{"compound": "dissociative electron attachment to Mg(OH)(N,N'-dimethylacetamidinate) in the gas phase, giving Mg(OH) + the N,N'-dimethylacetamidinate anion", "system": "Me-amd: N,N'-dimethylacetamidinato", "method": "r2SCAN-D4//ωB97X-D3(BJ)", "remark": "not checked against measurements", "reaction threshold energy from thermochemistry at 0 K [eV]": 2.51}
{"compound": "gas-phase dissociative electron attachment e⁻ + GaMe2(OAc) → GaMe2⁻ + OAc", "method": "CCSD(T)//ωB97X-D3(BJ)", "remark": "not checked against measurements", "reaction threshold energy from thermochemistry at 0 K [eV]": 4.12}
{"compound": "the gas-phase ion-pair formation e⁻ + MnCp(CO)2(CNMe) → MnCp(CO)2⁺ + CNMe⁻ (as loosely held pieces) + e⁻", "system": "CNMe: methyl isocyanide", "method": "B2GP-PLYP-D3(BJ)//ωB97X-D3(BJ)", "remark": "not checked against measurements; the double hybrid and the other functionals disagree; a ground state's spin is unsure", "reaction threshold energy from thermochemistry at 0 K [eV]": 10.37}
{"compound": "the gas-phase dissociative electron attachment e⁻ + VH(vinyl)3 → V(vinyl)3 + H⁻", "method": "B2GP-PLYP-D3(BJ)//ωB97X-D3(BJ)", "remark": "not checked against measurements", "reaction threshold energy from thermochemistry at 0 K [eV]": 1.57}
{"compound": "gas-phase dissociative ionization e⁻ + PMe2(NEtMe) → PMe2⁺ + NEtMe + 2 e⁻", "method": "r2SCAN-D4//ωB97X-D3(BJ)", "remark": "not checked against measurements", "reaction threshold energy from thermochemistry at 0 K [eV]": 10.63}
{"compound": "the gas-phase dissociative ionization e⁻ + Ti(NCO)(NMe2)3 → Ti(NCO)(NMe2)2 + NMe2⁺ (rearranged) + 2 e⁻", "method": "PBE0-D3(BJ)//ωB97X-D3(BJ)", "remark": "not checked against measurements", "reaction threshold energy from thermochemistry at 0 K [eV]": 9.14}
{"compound": "gas-phase dissociative electron attachment e⁻ + CoCp(CO)(OH2) → Co(CO)(OH2)⁻ + Cp", "method": "B2GP-PLYP-D3(BJ)//ωB97X-D3(BJ)", "remark": "not checked against measurements; a ground state's spin is unsure; spin-contaminated", "reaction threshold energy from thermochemistry at 0 K [eV]": 2.26}
{"compound": "gas-phase dissociative ionization e⁻ + Ti(NMe2)3(O2CH) → Ti(NMe2)2(O2CH) + NMe2⁺ (rearranged) + 2 e⁻", "method": "PBE0-D3(BJ)//ωB97X-D3(BJ)", "remark": "not checked against measurements", "reaction threshold energy from thermochemistry at 0 K [eV]": 8.68}
{"compound": "gas-phase dissociative electron attachment e⁻ + SeMePh → SePh + CH3⁻", "method": "CCSD(T)//ωB97X-D3(BJ)", "remark": "not checked against measurements", "reaction threshold energy from thermochemistry at 0 K [eV]": 2.47}
{"compound": "the gas-phase dissociative ionization e⁻ + Cr(C6H6)(CO)3 → Cr(C6H6)(CO)2⁺ + CO + 2 e⁻", "method": "r2SCAN-D4//ωB97X-D3(BJ)", "remark": "not checked against measurements; the double hybrid and the other functionals disagree", "reaction threshold energy from thermochemistry at 0 K [eV]": 8.83}
{"compound": "gas-phase ion-pair formation e⁻ + SeH(SMe) → SeH⁻ + SMe⁺ (rearranged) + e⁻", "method": "PBE0-D3(BJ)//ωB97X-D3(BJ)", "remark": "not checked against measurements", "reaction threshold energy from thermochemistry at 0 K [eV]": 8.28}
{"compound": "gas-phase dissociative ionization e⁻ + SeMe(tBu) → Se(tBu)⁺ + CH3 + 2 e⁻", "method": "ωB97M-V//ωB97X-D3(BJ)", "remark": "not checked against measurements", "reaction threshold energy from thermochemistry at 0 K [eV]": 11.04}
{"compound": "gas-phase ion-pair formation e⁻ + NbPhCl4 → NbCl4⁻ + Ph⁺ + e⁻", "method": "r2SCAN-D4//ωB97X-D3(BJ)", "remark": "not checked against measurements", "reaction threshold energy from thermochemistry at 0 K [eV]": 7.90}
{"compound": "gas-phase dissociative electron attachment e⁻ + VCl3(NHtBu) → VCl3 + NHtBu⁻", "method": "PBE0-D3(BJ)//ωB97X-D3(BJ)", "remark": "not checked against measurements", "reaction threshold energy from thermochemistry at 0 K [eV]": 2.26}
{"compound": "gas-phase dissociative electron attachment e⁻ + Pd(NH2)(acac) → Pd(acac) + NH2⁻", "system": "acac: acetylacetonato", "method": "ωB97M-V//ωB97X-D3(BJ)", "remark": "not checked against measurements", "reaction threshold energy from thermochemistry at 0 K [eV]": 1.39}
{"compound": "gas-phase dissociative attachment (e + ScCl2(NiPr2) → NiPr2 + ScCl2⁻)", "method": "B2GP-PLYP-D3(BJ)//ωB97X-D3(BJ)", "remark": "not checked against measurements", "reaction threshold energy from thermochemistry at 0 K [eV]": 2.65}
{"compound": "gas-phase dissociative electron attachment e⁻ + MgCp(CF3) → Mg(CF3) + Cp⁻", "method": "B2GP-PLYP-D3(BJ)//ωB97X-D3(BJ)", "remark": "not checked against measurements", "reaction threshold energy from thermochemistry at 0 K [eV]": 1.80}
{"compound": "gas-phase dissociative ionization e⁻ + Y(EtCp) → Y⁺ + EtCp + 2 e⁻", "method": "CCSD(T)//ωB97X-D3(BJ)", "remark": "not checked against measurements; a ground state's spin is unsure", "reaction threshold energy from thermochemistry at 0 K [eV]": 10.35}
{"compound": "the gas-phase ion-pair formation e⁻ + Hf(NMe2)3(OAc) → Hf(NMe2)3⁺ + OAc⁻ + e⁻", "method": "PBE0-D3(BJ)//ωB97X-D3(BJ)", "remark": "not checked against measurements", "reaction threshold energy from thermochemistry at 0 K [eV]": 7.83}
{"compound": "gas-phase dissociative electron attachment e⁻ + BMe2(NC4H8) → BMe(NC4H8)⁻ + CH3", "system": "ligand: pyrrolidino", "method": "B2GP-PLYP-D3(BJ)//ωB97X-D3(BJ)", "remark": "not checked against measurements", "reaction threshold energy from thermochemistry at 0 K [eV]": 4.48}
{"compound": "dissociative electron ionisation of an isolated Cr(CO)4(NH3) molecule into Cr(CO)3(NH3)⁺, neutral CO and 2 outgoing electrons", "method": "ωB97M-V//ωB97X-D3(BJ)", "remark": "not checked against measurements; far from the other functionals; a ground state's spin is unsure", "reaction threshold energy from thermochemistry at 0 K [eV]": 6.90}
{"compound": "GeH3⁻ formation by dissociative electron attachment to gas-phase GeH3(hmds), with neutral hmds as co-fragment", "system": "hmds: bis(trimethylsilyl)amido", "method": "ωB97M-V//ωB97X-D3(BJ)", "remark": "not checked against measurements", "reaction threshold energy from thermochemistry at 0 K [eV]": 2.14}
{"compound": "gas-phase dissociative ionization e⁻ + TiCl2(NMe2) → TiCl2 + NMe2⁺ (rearranged) + 2 e⁻", "method": "B2GP-PLYP-D3(BJ)//ωB97X-D3(BJ)", "remark": "not checked against measurements", "reaction threshold energy from thermochemistry at 0 K [eV]": 9.27}
{"compound": "gas-phase dissociative electron attachment e⁻ + Si(OMe)3(dmae) → Si(OMe)2(dmae)⁻ (rearranged) + OCH3", "system": "dmae: 2-dimethylaminoethoxo", "method": "PBE0-D3(BJ)//ωB97X-D3(BJ)", "remark": "not checked against measurements", "reaction threshold energy from thermochemistry at 0 K [eV]": 3.68}
{"compound": "electron-impact ion-pair formation from gas-phase YCl2(NiPr2) giving rearranged YCl(NiPr2)⁺ and Cl⁻", "method": "ωB97M-V//ωB97X-D3(BJ)", "remark": "not checked against measurements", "reaction threshold energy from thermochemistry at 0 K [eV]": 7.22}
{"compound": "the gas-phase dissociative ionization e⁻ + CoCp(CO)(CNMe) → CoCp(CO) + CNMe⁺ + 2 e⁻", "system": "CNMe: methyl isocyanide", "method": "r2SCAN-D4//ωB97X-D3(BJ)", "remark": "not checked against measurements; the double hybrid and the other functionals disagree", "reaction threshold energy from thermochemistry at 0 K [eV]": 12.95}
{"compound": "the gas-phase dissociative ionization e⁻ + Sc(tBu)Cl2 → ScCl2 + tBu⁺ + 2 e⁻", "method": "PBE0-D3(BJ)//ωB97X-D3(BJ)", "remark": "not checked against measurements", "reaction threshold energy from thermochemistry at 0 K [eV]": 9.36}
{"compound": "electron-induced dipolar dissociation of gaseous Co(CF3)(CO)4 into Co(CO)4⁺ and CF3⁻", "method": "PBE0-D3(BJ)//ωB97X-D3(BJ)", "remark": "not checked against measurements; a ground state's spin is unsure", "reaction threshold energy from thermochemistry at 0 K [eV]": 7.82}
{"compound": "the gas-phase dissociative electron attachment e⁻ + SnEt2Cl2 → SnEt2Cl⁻ + Cl", "method": "CCSD(T)//ωB97X-D3(BJ)", "remark": "not checked against measurements", "reaction threshold energy from thermochemistry at 0 K [eV]": 1.73}
{"compound": "gas-phase dissociative electron attachment e⁻ + BMe2Ph → BMePh⁻ + CH3", "method": "B2GP-PLYP-D3(BJ)//ωB97X-D3(BJ)", "remark": "not checked against measurements; a ground state's spin is unsure", "reaction threshold energy from thermochemistry at 0 K [eV]": 3.96}
{"compound": "gas-phase dissociative ionization e⁻ + MnCp(CO)2(OH2) → MnCp(CO)(OH2)⁺ + CO + 2 e⁻", "method": "PBE0-D3(BJ)//ωB97X-D3(BJ)", "remark": "not checked against measurements", "reaction threshold energy from thermochemistry at 0 K [eV]": 6.85}
{"compound": "the gas-phase dissociative electron attachment e⁻ + Fe(C4H6)(CO) → Fe(CO)⁻ + 1,3-C4H6", "system": "ligand: butadiene", "method": "CCSD(T)//ωB97X-D3(BJ)", "remark": "not checked against measurements; some of this molecule's thresholds have a large triples correction", "reaction threshold energy from thermochemistry at 0 K [eV]": 1.42}